{"formula": "orthorhombic lanthanum yttrium oxide (LaY7O12)", "sg": "I212121", "case": "for T = 300 K", "xc": "r2SCAN", "median free path (heat carriers) [nm]": 130, "median speed (heat carriers) [km/s]": 3.2, "median lifetime (heat carriers) [ps]": 31}
{"formula": "cubic perovskite strontium metasilicate", "case": "for T = 600 K", "xc": "r2SCAN", "cubic forces at classical thermal displacements percent of harmonic": 15, "four phonon percent of heat carrying phonons scattering": 10, "tunnelling percent of conductivity": 10}